Crystal  Method  Largest cavity radius, center to nearest nucleus [Å]
Σ83 (735)[11-2] symmetric tilt grain boundary in rock-salt ZrN  DFT (r2SCAN)  2.20